DFT results

| formula | system | method | remark | standard-state reduction potential referenced to SHE [V] |
|---|---|---|---|---|
| aqueous half-reaction [Fe(H3SiO4)(H2O)5]²⁺ + e⁻ ⇌ [Fe(H3SiO4)(H2O)5]⁺ | ligand, in any protonation state: silicate | PBE0-D3(BJ)/SMD//B3LYP-D4 with no outer waters and a literature proton hydration energy | the same calculation in ωB97M-V/SMD missed its lab check; the method's mean absolute error on like measurements is 0.38 V | 0.91 |